With PBEsol, we obtain for ZrMoRu (I4mm) (on the lattice of ZrTaRu) a resistivity times mean free path, ρλ (in the basal plane) of 8.233 10⁻¹⁶ Ω m² and a resistivity times mean free path, ρλ (along c) of 10.94 10⁻¹⁶ Ω m².

Calculations on BaMgC2O6 (R-3) with HSEsol yield a calculated band gap of 6.3 eV.

With r²SCAN, we obtain for Bi5SbWO12 (P1) (+4.5% biaxial strain in the (010) plane, other dimensions held) (remark: doubtful: two programs disagree under PBEsol) a longest distance from Bi to its first shell of neighbours of 3.203 Å.

With MACE-MPA-0 (machine-learned potential), we obtain for WAlO4 (Cmmm) (+2.4% biaxial strain in the (010) plane) (remark: doubtful: it relaxed to a cell whose proportions differ from the given one's by over 8%) a lowest optical phonon at the zone centre (negative if imaginary) of 75.72 cm⁻¹.

With PBEsol, we obtain for NbMoSi4C6 (P3m1) a volume of 11 Å³ per atom.

Calculations on α-arsenic tritelluride (-1% biaxial strain in the (001) plane) with PET-MAD-S 1.6+D3(BJ) (machine-learned potential) yield an energy relative to the unstrained cell of 0.873 meV/atom and a mean in-plane stress, positive in tension of -0.480 GPa.

With SevenNet-0 (machine-learned potential), we obtain for Sc3SiC (Pm-3m) a volume of 17 Å³ per atom.

Calculations on LaAu2Ga2 (I4/mmm) with r²SCAN yield a density of states within about 0.2 eV of the Fermi level of 0.497 states/eV per atom.

Measurements on TaN (phase not stated) find a formation enthalpy of -1.26 eV/atom (298 K). With HSE06, we obtain for TaN (P63/mmc) a formation energy of -1.0 eV per atom.

With rVV10, we obtain for Au2GeTe3 (Cmc21) (remark: doubtful: the cells may differ in a second way, such as a distortion that only some of them made, so their differences needn't come from the stated change) a volume of 32 Å³ per atom.

Calculations on Li3CeBi2 (P-3m1) with PET-OMat-S (machine-learned potential) yield a lowest optical phonon at the zone centre (negative if imaginary) of 61.54 cm⁻¹.

With LDA, we obtain for Pd5Zn (Cmmm) a formation energy of -0.2 eV per atom.

Calculations on Li6PN (P-6m2) (1 + 1 superlattice) with PBEsol yield a volume of 12 Å³ per atom.

Calculations on Sr3S2Se (P-3m1) with r²SCAN yield a mean electron effective mass of 0.41 electron masses.

Calculations on SiSbSe3 (R-3) with rVV10 yield a volume of 27 Å³ per atom.

Calculations on Sn2S3Te (P3m1) with HSE06 yield a density of states within about 0.2 eV of the Fermi level of 0.158 states/eV per atom.